HSE06 on r2SCAN+rVV10 geometries predicts that Pca2₁ HfO2 with 6.25% Y on cation sites, compensated by vacancies on 1.56% of O sites ((111) film with ε_xx = ε_yy = +1% in the film plane, one Hf30Y2O63 SQS supercell, all polar units switched together via the tetragonal phase) (remark: not checked against measurements; the tetragonal structure is distorted) has an activation barrier for ferroelectric switching of 58.7 meV per formula unit.
HSE06 on r2SCAN+rVV10 geometries gives the polar Pca2₁ phase of ZrO2 with 3.12 cat.% Sc and H on 1.56% of anion sites (zero pressure, single Zr31ScO63H SQS realization, uniform (no nucleation or domain walls) switching via Pbcm with through-plane O displacement past the cations) (remark: not checked against measurements) an activation barrier for ferroelectric switching of 159.1 meV per formula unit.
PBEsol predicts that calcium-doped wurtzite ZnO (25% of cation sites) ((0001)-oriented film at -3% biaxial strain, single Zn36Ca12O48 special quasirandom structure, lowest unconstrained polarization-switching path found for 48 formula units) (remark: not checked against measurements) has an activation barrier for ferroelectric switching of 48.1 meV per formula unit.
r2SCAN predicts that Pca2₁ HfO2 with 6.25% Sc on cation sites, compensated by vacancies on 1.56% of O sites ((111)-oriented film at +2% biaxial strain, single Hf30Sc2O63 special quasirandom structure, lowest unconstrained polarization-switching path found for 32 formula units) (remark: not checked against measurements; the path passes a structure below both polar states) has an activation barrier for ferroelectric switching of 23.6 meV per formula unit.